First-principles data

## amorphous GaZnO_x (Ga/Zn = 1/2), O atom (bonded to 4 Zn; 3.20 Å from the defect) at interstitial H (charge +1; as a hydroxyl; nearest metals Zn at 2.4 Å, Ga at 2.4 Å, Zn at 2.5 Å, Zn at 2.7 Å and Ga at 2.9 Å)
DFT-r2SCAN results
remark: not checked against measurements; a learned potential made the glass; without the cell's charged background, about 0.2 eV higher per unit of positive charge; with the core hole its sign may differ
O 1s XPS binding energy shift (initial-state approximation) referenced to the mean of all O sites in the defect-free film: 0.14 eV
initial-state oxygen 1s core-electron binding energy minus that of the same atom without the defect: -0.10 eV

## amorphous InZnO_x (In/Zn = 1/5), O atom (bonded to 1 In and 3 Zn; 3.78 Å from the defect) at interstitial H (charge +1; as a hydroxyl; nearest metals Zn at 2.3 Å, Zn at 2.3 Å, Zn at 2.6 Å, Zn at 2.6 Å and Zn at 2.7 Å)
DFT-r2SCAN results
remark: not checked against measurements; a learned potential made the glass; without the cell's charged background, about 0.2 eV higher per unit of positive charge; with the core hole its sign may differ
O 1s XPS binding energy shift (initial-state approximation) referenced to the mean of all O sites in the defect-free film: 0.08 eV
initial-state oxygen 1s core-electron binding energy minus that of the same atom without the defect: -0.16 eV